Computed values

Compound, Space group, System, Functional, Remark, Result
the reaction SiH3N(CH3)2* → N(CH3)2* + SiH3* on Co/Si-terminated CoSi(100) precovered with 3.4 CO per nm², -, 1.17 nm² cell, harmonic transition-state theory on r2SCAN+rVV10//rev-vdW-DF2, "the same calculation in rev-vdW-DF2 missed its lab check on clean surfaces' barriers; the energy of spin polarization is rev-vdW-DF2's; only an estimate, as no saddle converged; the slab's lower magnetic state isn't used; may be too fast, as any rise to the separated fragments isn't counted", "log₁₀ of the reaction probability per gas-surface collision at 300 °C, without blocking by the layer 0.0"
alpha-aluminium oxide, R-3c, "Zr-F pair (Zr_Al–F_O), charge -1, spin 1/2, about C1 symmetry, nucleus: O with 4 Al at 1.86 to 1.99 Å, 3.27 Å from the atom with the most spin", HSE06, -, spin-up minus spin-down p occupation in the atom's PAW sphere 0.009 electrons
gas-phase dissociative electron attachment e⁻ + LaCl2(OSiMe3) → LaCl2 + OSiMe3⁻, -, -, B2GP-PLYP-D3(BJ)//ωB97X-D3(BJ), not checked against measurements, minimum energy thermochemically required for the reaction at 0 K 2.82 eV
amorphous AlF3, -, "reaction Al(NH3)* + 3 F* → Al vacancy + AlF3(NH3)(g) at a top Al atom (originally bonded to 5 F), 1.39 nm² cell", rev-vdW-DF2//r2SCAN+rVV10, not checked against measurements; a state may be metastable; one site of one small amorphous model, energy to desorb the etch product 3.29 eV
SiGe (F-43m) with Be on 1.56% of the Si sites (3.7×10²⁰ cm⁻³), -, "ordered alloy, periodic array of neutral dopants, at the undoped r2SCAN lattice, no spin-orbit coupling", r2SCAN, not checked against measurements, rigid-band Fermi energy measured downward from the valence band edge of the dopant-free host at matched hole density 0.296 eV; rigid-band density of states at the Fermi level of the undoped host at the same hole concentration 4e+21 per eV per cm³
gaseous Hf(NEtMe)3, -, name: tris(ethylmethylamido)hafnium, binary-encounter-Bethe (BEB) theory on G0W0 levels//ωB97X-D3(BJ), not checked against measurements, total cross section for ionization by electron impact at 8 eV 0.923 Å²; total cross section for ionization by electron impact at 10 eV 2.52 Å²; total cross section for ionization by electron impact at 12 eV 4.31 Å²; total cross section for ionization by electron impact at 15 eV 8.55 Å²; total cross section for ionization by electron impact at 20 eV 17.5 Å²; total cross section for ionization by electron impact at 30 eV 30.0 Å²
tetragonal zirconium orthosilicate, I41/amd, "N-N pair (N_O–N_O), charge 0, atom: N with 1 N at 1.52 Å, 1 Si at 1.70 Å and 1 Zr at 2.07 Å, part of the defect", r2SCAN, -, N Bader charge q (ground state) -1.35 e
a-In-Zn-O (cation ratio In:Zn = 1:5), -, O atom (of those within 4 Å) whose 1s level changes most at an O vacancy holding one H (charge -1; with two electrons trapped on metals), LAK on r2SCAN geometries, such values missed their lab check; a learned potential made the glass; most sites may ionize in a larger cell; some sites include a lasting rearrangement of the glass; most sites are probably less stable than at charge +1, 19-site mean of the magnitude of C_Q = eQV_zz/h for O-17 2.34 MHz; smallest absolute ¹⁷O quadrupole coupling constant C_Q among 19 sites 0.80 MHz; maximum magnitude of the ¹⁷O quadrupolar coupling constant C_Q over 19 sites 4.62 MHz; 1σ spread in the magnitude of C_Q(¹⁷O) across 19 sites 1.05 MHz; 4-site mean of the magnitude of C_Q = eQV_zz/h for O-17 bound to 2 In and 2 Zn 2.14 MHz; 7-site mean of the magnitude of C_Q = eQV_zz/h for O-17 bound to 1 In and 3 Zn 1.80 MHz
reaction Mo(CH2CHCH2)Cp(CO)2* → MoCp(CO)2* + CH2CHCH2* on Mo(110) precovered with 11.4 O per nm², -, surface cell area 1.75 nm², harmonic transition-state theory on RPBE//rev-vdW-DF2, "the layer rearranges into a higher form than its reference, and a lower one may exist; the layer has a lower arrangement that the search missed; may be too fast, as any rise to the separated fragments isn't counted; the reactant is unbound in this method, so this means little", log10 k_fwd (s⁻¹) at 200 °C 6.7; log10 k_fwd (s⁻¹) at 300 °C 7.7; log10 k_fwd (s⁻¹) at 400 °C 8.3
wurtzite gallium(III) nitride, -, "Si-Fe pair (Si_Ga–Fe_Ga), charge +1, spin 5/2, about C1 symmetry, nucleus: Ga with 4 N at 1.94 to 1.96 Å, 3.18 Å from the atom with the most spin", PBEsol on HSE06 geometries, -, CQ(⁶⁹Ga) 5.82 MHz; ∫(ρ↑ − ρ↓) dV over the atom's Voronoi cell 0.014 electrons
monoclinic hafnium dioxide, -, "Nb-La pair (Nb_Hf–La_Hf), charge -1, spin 1/2, about C1 symmetry, nucleus: Hf with 7 O at 2.05 to 2.23 Å, 3.38 Å from the atom with the most spin", DD-PBE0 on HSE06 geometries, hardly checked against measurements for such a metal; the isotropic part lacks core polarization, ¹⁷⁷Hf Fermi contact hyperfine interaction 17.7 MHz; ¹⁷⁷Hf anisotropic hyperfine parameter b (A∥ = a + 2b) 0.39 MHz
"interstitial C near the polar-face SiO2/4H-SiC interfaces, model 3", -, "a-SiO2 on 4H-SiC(000-1) (carbon face), 0.6 Å from interface 2 into the amorphous layer, 1 C + 1 O neighbours for q = +2, 1 C + 1 H + 1 O + 1 Si neighbours for q = -2", HSE06, one site in one model; includes a wider rearrangement of the stack; this method missed its lab check, "thermodynamic charge-state transition energy (+2/0) measured from the valence band top of 4H-SiC 0.65 eV; +2/0 defect level measured down from the conduction-band bottom of 4H-SiC 2.49 eV; (+2/0) charge transition level above the a-SiO2 VBM 3.27 eV; thermodynamic transition level (+2/0), energy below the conduction band minimum of amorphous SiO2 4.21 eV"
monoclinic ZrO2, P21/c, "C on O's site next to Ge on Zr's site, charge +4, at a 3-fold site of O, C1 symmetry, local vibrational mode: the 3rd highest of 3", r2SCAN, "its lab check passed, but had no case like this", harmonic isotopic shift Δν relative to ¹²C on ¹³C labeling of the defect's C atom -7.8 cm^-1
amorphous In-Ga-Zn-O (In:Ga:Zn = 1:4:1), -, "O atom (neighbours Ga at 1.81 Å (which has 4 O), Zn at 1.98 Å (4 O), In at 2.08 Å (5 O)), non-defective cell, melt-quench realization 4, spectrum broadened by 1 eV, photon energies calibrated using the experimental ZnO peak", r2SCAN with half a core hole, not checked against measurements; a learned potential made the glass, absolute height of the 1st of 4 peaks in the oxygen K-edge absorption spectrum 0.80 Mb; O K-edge XAS peak cross-section (peak 2 of 4) 0.85 Mb; maximum cross-section of the 3rd of 4 peaks in the O K-edge absorption spectrum 0.97 Mb; O K-edge absorption cross section at the 4th of 4 peaks 0.54 Mb
orthorhombic silicon carbodiimide nitride, Aea2, Cu interstitial defect (Cu_i), DD-RSH-CAM, a lower state may be missing; less sure for a partly filled d or f shell; the carriers may be the host's own; a charge may not be stable; this method missed its lab check, triple acceptor level (3−/2−) above Ev 6.01 eV; triple acceptor level (3−/2−) below Ec 1.45 eV
interstitial O in the subsurface of Si-terminated PtSi(011), -, "axis convention b < a < c, θ(O) = 1.3 nm⁻², preferred site between 2.37 and 4.73 Å deep", r2SCAN+rVV10 on rescaled rev-vdW-DF2 geometries, "the same calculation in rev-vdW-DF2 missed its lab check on pure metals; reference state: metastable, as a structure with a displaced host atom lies lower", energy relative to the adsorbed state O* 2.15 eV
a-Ga-Zn-O (cation ratio Ga:Zn = 5:1), -, "O atom (bonded to 3 Ga; 3.78 Å from the defect) at an O vacancy (charge +2; the missing O was bonded to 3 Ga; nearest metals Ga at 2.3 Å, Ga at 2.3 Å, Ga at 2.9 Å, Ga at 3.0 Å and Zn at 3.3 Å)", LAK on r2SCAN geometries, such values missed their lab check; a learned potential made the glass; includes a lasting rearrangement of the glass, C_Q(¹⁷O) 5.08 MHz
orthorhombic Lu2Ni2Al, Immm, "(100) single crystal, in-plane transport perpendicular to [010], fully diffuse surface scattering (p = 0)", r2SCAN + a Boltzmann size-effect model, not checked against measurements; its bulk resistivity comes from a calculation that missed its lab check, square-wire resistivity at 295 K and 5 nm linewidth 43.8 micro-ohm cm; square-wire resistivity at 295 K and 10 nm linewidth 32.7 micro-ohm cm; square-wire resistivity at 295 K and 20 nm linewidth 27.2 micro-ohm cm
GaP (F-43m) with Sn on 6.25% of the Ga sites (1.5×10²¹ cm⁻³), -, "periodic array of neutral dopants, at the undoped r2SCAN lattice, no spin-orbit coupling", LAK on r2SCAN geometries, the same calculation in HSE06 missed its lab check; the sampled k-points may miss some valleys, Fermi level relative to the valence band maximum 2.460 eV; electron conductivity effective mass 0.441 m0; bare free-carrier plasmon energy 2.20 eV
ZnSe, F-43m, "in shear on (111) along [1-10], other stresses relaxed", r2SCAN, not checked against measurements, critical engineering shear strain at the stress peak 38.5 %
HfZrO4, Pc, "S on O's site, polar orthorhombic phase, Hf and Zr in alternate (001) planes, charge -1, spin 1/2, on the O site with 1 Hf and 2 Zr at a mean 2.11 Å, about C1 symmetry, nucleus: Zr with 7 O at 2.01 to 2.34 Å, 3.83 Å from the atom with the most spin", DD-PBE0 on HSE06 geometries, -, ∫(ρ↑ − ρ↓) dV over the atom's Voronoi cell 0.024 electrons
amorphous In-Ga-Zn-O (In:Ga:Zn = 1:1:2), -, "H atom (neighbours Ga at 1.79 Å (which has 3 O), In at 1.92 Å (4 O); nearest O at 2.75 and 2.82 Å) at an O vacancy holding one H (charge 0; as H on metal; the missing O was bonded to 1 In, 1 Ga and 1 Zn; nearest metals In at 2.0 Å, Zn at 2.2 Å, Ga at 2.4 Å, Zn at 3.1 Å and Zn at 3.2 Å)", LAK on r2SCAN geometries, a learned potential made the glass; it may ionize in a larger cell; this form is never the stable one in HSE06, s-channel spin population in the atom's projector augmented-wave sphere 0.000 electrons
a free-standing (0001) film of 6 cation layers cut from wurtzite (P63mc) AlN, -, "2×2 cell, with 1 × (Cl⁻ added on the positive face and H⁺ added on the negative face) per 33 Å² cell, faces named by its polarization as cut", r2SCAN+rVV10, "not checked against measurements; the film left that phase as it relaxed, and what it became depends on the search", "cation interlayer relaxation Δd_1,2 vs. bulk (counted from the P+ surface) -4.3 %; cation interlayer relaxation Δd_2,3 vs. bulk (counted from the P+ surface) 10.0 %; cation interlayer relaxation Δd_3,4 vs. bulk (counted from the P+ surface) -2.1 %; cation interlayer relaxation Δd_4,5 vs. bulk (counted from the P+ surface) 9.9 %; cation interlayer relaxation Δd_5,6 vs. bulk (counted from the P+ surface) -4.4 %"
"unsupported (10-10) film of hexagonal (P-3m1) La2O3, 5 cation layers thick", -, "indices in the a, b, c = 3.9, 3.9, 6.1 Å setting, adsorbate-free", r2SCAN+rVV10, not checked against measurements; the k-mesh can miss a band edge, "electron affinity from the bulk band edge for the surface with the higher vacuum level 1.44 eV; electron affinity χ of the lower-E_vac face, referenced to the bulk conduction band minimum 1.41 eV"
tetragonal iridium dioxide, P42/mnm, "B at a vacancy trap on the O sublattice, B coordinated to 3 O, host Ir displaced off-site, vacancy formation energy included, B from B2H6 releasing H2, removed O referenced to elemental O", r2SCAN+rVV10 on rescaled r2SCAN geometries, not checked against measurements, solution energy without ZPE correction 2.56 eV; energy of dissolution (r2SCAN ZPVE included) 2.25 eV
hexagonal tantalum disilicide, P6222, "B at a vacancy trap on the Ta sublattice, B coordinated by 4 Si, vacancy formation energy included, B from B2H6 releasing H2, removed Ta referenced to elemental Ta", r2SCAN+rVV10 on rescaled r2SCAN geometries, not checked against measurements, solution energy without ZPE correction 4.41 eV; energy of dissolution (r2SCAN ZPVE included) 4.08 eV
atomic iodine adsorbed on the Si-terminated (111) surface of NiSi2 with 1.7 preadsorbed PF3 per nm², -, surface cell area 1.15 nm², RPBE//rev-vdW-DF2, the same calculation in rev-vdW-DF2 missed its lab check on clean surfaces; an adsorbed state may be short-lived, adsorbate binding energy (negative = attractive) -2.18 eV; ΔE_ads relative to the clean surface (positive = weaker adsorption) -0.11 eV
the reaction TiCpCl3(g) + 7 SiH2I2(g) → TiSi2(s) + 7/2 SiI4(g) + 3/2 SiCl2(g) + 5/2 C2H2(g) + 7 H2(g), -, -, ωB97M-V with measured sublimation enthalpies and rev-vdW-DF2's formation energy of the solid, this method missed its lab check, enthalpy change of the reaction at 298 K 6.70 eV
decomposition of adsorbed SiH3N(C(CH3)(NCH(CH3)2))(CH(CH3)2) to adsorbed SiH2N(C(CH3)(NCH(CH3)2))(CH(CH3)2) and adsorbed H on Co(0001), -, -, harmonic transition-state theory on optB88-vdW//rev-vdW-DF2, "the same calculation in rev-vdW-DF2 missed its lab check on barriers; a lower, chelated state may have been missed; the path may rise further; it probably has a faster way to split; only an estimate, as no saddle converged; further bonds break past the saddle", log10 k_fwd (s⁻¹) at 200 °C 10.3; log10 k_fwd (s⁻¹) at 300 °C 10.5; log10 k_fwd (s⁻¹) at 400 °C 10.7
the reaction SiHCl3* → SiHCl2* + Cl* on Si-terminated MnP-type RhSi(011) (axes b < a < c) precovered with 20.2 Rh per nm², -, 1.58 nm² cell, harmonic transition-state theory on RPBE//rev-vdW-DF2, the saddle is mainly another motion than the bond's breaking, "log10 of the reverse rate constant in s⁻¹ at 300 °C, per site at unit coverages -11.1; log₁₀ of the surface reaction probability per collision from the gas phase at 300 °C -9.5"
a-In-Ga-O (cation ratio In:Ga = 2:1), -, hydroxyl's O at interstitial H (charge -1; with two electrons trapped on metals), HSE06 ΔSCF on r2SCAN geometries, "a learned potential made the glass; without the cell's charged background, about 0.2 eV higher per unit of positive charge; most sites may ionize in a larger cell; some sites aren't minima in HSE06; some sites include a lasting rearrangement of the glass; most sites are probably less stable than at charge +1", "mean core-level binding-energy shift ΔEB of O 1s (4 sites bonded to 1 In and 1 Ga, zero at the O average of the defect-free film) 1.29 eV"
diffusion of the pair of substitutional S and a vacancy on Si sites along the coincidence interface of tetragonal MoSi2(110) with TiN(001), -, "matched at 6:12 surface cells, rotated by 1.7°, TiN strained by 2.7% and -3.8%", r2SCAN, this method missed its lab check; an idealized interface, "migration barrier Em, [-111] direction 1.75 eV; migration barrier in the plane, perpendicular to [-111] 1.75 eV; minimum migration barrier over directions, relative to the bulk value 0.60 eV; migration barrier in the easiest direction minus the bulk's, plus the segregation energy -1.68 eV"